dried amorphous SiO2, with strained, exposed Si and 1.4 free OH per nm², reaction O-H* + InMe3 → O-InMe2* + CH4 (first ligand exchange), calculated in a cell of 1.45 square nanometers
functional: rev-vdW-DF2//r2SCAN+rVV10
remark: r2SCAN+rVV10 missed its lab check on barriers; may bind too strongly, as part of the slab is held; one patch of a glass that a learned potential made
activation barrier (from the adsorbed state): 0.44 eV
overall barrier (largest rise from any state to a later one, desorption included): 0.44 eV

Si(100)-(2×1), with one H on each dimer atom, reaction Si-H* + Mg(EtCp)2 → Si-Mg(EtCp)* + EtCpH (ligand exchange on a hydrogen-ended surface), 1.18 nm² cell
functional: HSE06-D3(BJ)//r2SCAN+rVV10
remark: not checked against measurements
activation barrier (from the adsorbed state): 1.26 eV
transition-state energy (relative to the separated reactants): 0.41 eV
reverse barrier (from the adsorbed products): 0.73 eV
overall barrier (largest rise from any state to a later one, desorption included): 1.26 eV

H-terminated Ge(111) (one H per surface Ge atom), etch step (*Ge)2GeF2 + HF(g) + H2O(g) → (*Ge)GeF3 + *GeH + H2O(g) (HF breaking the Ge-Ge back bond, with H2O as the proton's relay; once the site has reacted with 1 HF), computational cell spanning 1.25 nm² in the surface plane
functional: rev-vdW-DF2//r2SCAN+rVV10
remark: r2SCAN+rVV10 missed its lab check on barriers; a lower path may exist
activation barrier (from the adsorbed state): 1.84 eV
transition-state energy (relative to the separated reactants): 0.91 eV
reverse barrier (from the adsorbed products): 1.11 eV